Computed values

compound & case & functional & remark & enthalpy of mixing from the two-dimensional end members WSSe and MoSSe of the same structure type [meV/atom] \\
\hline
MoW3S4Se4 & sheet & revPBE & doubtful: it includes the strain energy of another functional's geometry & -1.566 \\
MoW$_2$S$_3$Se$_3$ & sheet & PET-OMat-S+D3(BJ) (machine-learned potential) & doubtful: the cell and its end members may not have kept one structure & 0.633 \\